Calculated properties

SevenNet-l3i5 (machine-learned potential) run on ruthenium monoaluminide (RuAl) (R-3m, No. 166), aluminum-site germanium (GeAl), under -1.5% of biaxial strain in the (111) plane, 1 in 16 finished: energy of substitution = 0.56 eV
DFT (PBE) run on Ge2Si5C (I-4, No. 82), silicon-site arsenic (AsSi) (next to 4 Si), 1 in 20 (remark: doubtful) finished: energy of substitution = 0.20 eV
DFT (PBEsol) run on SrCu2Sb2 (Cmme, No. 67), antimony-site lead (PbSb) (5-fold site), 1 in 12 finished: energy of substitution = 1.05 eV
PET-MAD-S 1.6 (machine-learned potential) run on Cd3ZnSeS3 (Pmm2, No. 25), sulfur-site arsenic (AsS) (next to 3 Cd and 1 Zn), 1 in 12 finished: energy of substitution = 2.17 eV
PET-OMat-S (machine-learned potential) run on ordered Hf0.5Ti0.5Si2 (Amm2, No. 38), hafnium-site zirconium (ZrHf), 1 in 9 finished: energy of substitution = -0.28 eV
TPSS run on Sr2TiRuO6 (P4/mmm, No. 123), oxygen-site nitrogen (NO) (next to 2 Ru), 1 in 24 (remark: doubtful: it includes the strain energy of another functional's geometry) finished: energy of substitution = 2.30 eV
DFT (PBE) run on HgCdSTe (P-4m2, No. 115), sulfur-site chlorine (ClS), 1 in 8 finished: energy of substitution = -0.46 eV
r2SCAN+D3(BJ) run on Bi3SbSe3Te3 (P1, No. 1), bismuth-site tin (SnBi) (site 1 of 3), 1 in 9 finished: energy of substitution = 0.26 eV
optB88-vdW run on ordered Zr0.25Ti0.75O2 (Pm, No. 6), titanium-site niobium (NbTi) (site 3 of 3), 1 in 6 (remark: doubtful: it includes the strain energy of another functional's geometry) finished: energy of substitution = 1.69 eV
DFT (PBEsol) run on TiNbRu4Al2 (P4/mmm, No. 123), aluminum-site zinc (ZnAl) (site 1 of 2), 1 in 8 finished: energy of substitution = 1.74 eV
RPBE+D3 run on ordered GaTe0.25Se0.75 (P3m1, No. 156), selenium-site sulfur (SSe) (site 2 of 3), 1 in 12 (remark: doubtful: it includes the strain energy of another functional's geometry) finished: energy of substitution = -0.11 eV
DFT (LDA) run on Re4As6S3 (R3m, No. 160), rhenium-site niobium (NbRe) (next to 3 As, 3 Re and 3 S), 1 in 8 (remark: doubtful: it includes the strain energy of another functional's geometry) finished: energy of substitution = -0.09 eV
PBE+D3(BJ) run on CdHgSSe (P3m1, No. 156), selenium-site phosphorus (PSe), 1 in 9 (remark: doubtful: it includes the strain energy of another functional's geometry) finished: energy of substitution = 1.85 eV
PET-MAD-S 1.6 (machine-learned potential) run on AlB2-type tantalum diboride (P6/mmm, No. 191), tantalum-site tungsten (WTa), 1 in 8 finished: energy of substitution = 1.82 eV
DFT (PBE) run on GaAlBAs3 (P3m1, No. 156), gallium-site indium (InGa), 1 in 9 finished: energy of substitution = 0.77 eV
DFT (LDA) run on NbHf2S2Te4 (P3m1), Se substituting for S (next to 3 Hf), 1 in 8 (remark: doubtful: it includes the strain energy of another functional's geometry) finished: energy of substitution = 0.67 eV
LAK run on ordered Ge0.125Si0.875 (Pm, No. 6), silicon-site arsenic (AsSi) (site 1 of 7), 1 in 28 (remark: doubtful: it includes the strain energy of another functional's geometry) finished: energy of substitution = 0.75 eV
DFT (PBEsol) run on layered LiTiO2, lithium-site aluminum (AlLi), 1 in 7 finished: energy of substitution = 0.66 eV
DFT (PBEsol) run on WGeSi (P4/nmm, No. 129), silicon-site arsenic (AsSi), 1 in 8 finished: energy of substitution = 1.05 eV
SevenNet-l3i5+D3(BJ) (machine-learned potential) run on ordered SnS1.25Se0.75 (Pm, No. 6), selenium-site chlorine (ClSe) (site 3 of 3), 1 in 6 finished: energy of substitution = -1.09 eV
MACE-MPA-0 (machine-learned potential) run on InScGa2O6 (R3, No. 146), scandium-site germanium (GeSc), 1 in 4 finished: energy of substitution = 5.03 eV
PET-OMat-S (machine-learned potential) run on MgHgSeTe (R3m, No. 160), tellurium-site iodine (ITe) (next to 3 Hg and 1 Mg), 1 in 8 finished: energy of substitution = -0.27 eV
DFT (r2SCAN) run on vanadium(IV) selenide (VSe2) (P-3m1, No. 164), selenium-site chlorine (Cl_Se), under +1.5% of biaxial strain in the (0001) plane, 1 in 16 (remark: doubtful: it includes the strain energy of another functional's geometry) finished: energy of substitution = -1.23 eV
PET-OMAD-S (machine-learned potential) run on BiSb3 (R3m, No. 160), antimony-site germanium (GeSb) (next to 6 Sb), 1 in 21 finished: energy of substitution = 0.27 eV
PET-OMat-S (machine-learned potential) run on HfZrO4 (P-4m2), Y substituting for Zr, 1 in 4 finished: energy of substitution = 2.05 eV
r2SCAN+D3(BJ)+SOC run on TaNbN2 (Cmc21), Mo substituting for Ta, 1 in 8 (remark: doubtful: it includes the strain energy of another functional's geometry) finished: energy of substitution = 1.57 eV
DFT (PBE) run on YScCo4B4 (P4/mmm, No. 123), yttrium-site zirconium (ZrY), 1 in 4 finished: energy of substitution = 0.08 eV
MACE-MPA-0 (machine-learned potential) run on SnPtSSe3 (P3m1, No. 156), sulfur-site arsenic (AsS), 1 in 4 (remark: doubtful: it includes the strain energy of another functional's geometry) finished: energy of substitution = 1.27 eV
DFT (PBEsol) run on ordered GaP0.5Sb0.5 (P3m1, No. 156), antimony-site tin (SnSb), 1 in 9 finished: energy of substitution = 0.44 eV
SCAN run on Pd3Ni4Ge4Si (Fmm2, No. 42), palladium-site zinc (ZnPd) (site 1 of 2), 1 in 6 (remark: doubtful: it includes the strain energy of another functional's geometry) finished: energy of substitution = 0.85 eV
DFT (PBEsol) run on rhombohedral perovskite lanthanum aluminum oxide, aluminum-site germanium (GeAl), 1 in 8 finished: energy of substitution = 6.10 eV
PBE+D3(BJ) run on 4H-cadmium(II) iodide, iodine-site tellurium (TeI) (site 1 of 2), 1 in 16 finished: energy of substitution = 2.02 eV